Simulation summary

| crystal | symmetry | case | method | remark | result |
|---|---|---|---|---|---|
| proton-coupled electron transfer [Mo(OH)₃(H₂O)₃]⁺ + e⁻ + H⁺ → [Mo(OH)₂(H₂O)₄]⁺ in water | - | - | ωB97M-V/C-PCM//B3LYP-D4 with no outer waters | the same calculation in ωB97M-V/SMD missed its lab check | standard reduction potential vs SHE -0.07 V |
| surface-fluorinated monoclinic HfO₂(1̄11) (F coverage: 18.3 atoms/nm²) | - | ligand transfer F* + Hacac → acac* + HF, which hands acac to a top Hf atom (originally bonded to 5 F and 3 O), 1.31 nm² cell | ωB97M-V//r²SCAN+rVV10 | not checked against measurements; the starting site has a lower form; the surface is metastable, as it has a lower form | adsorption energy before reaction (negative if bound) -1.52 eV; reaction energy (from the separated reactants to the separated products) -0.74 eV |
| Zn_3/α-Al₂O₃(0001) (clean surface) | - | unreacted with the surface | r²SCAN+rVV10 | this method missed its lab check; the flat form isn't level | energy of the heaped or upright form less the flat-lying form 0.22 eV |
| TiSi₂ (titanium disilicide) | Fddd | V_Si–He complex, He next to 1 Ti | r²SCAN | - | shortest He-Ti distance 1.91 Å; distance of He from the nearest ideal Si site (a vacated one) 0.60 Å |